## nickel tin antimonide Ni2SnSb (No. 187), (11-20) surface plane, 3.9 Å film
DFT (PBEsol) results
remark: doubtful
DOS within ~0.2 eV of E_F: 0.470 states/eV per atom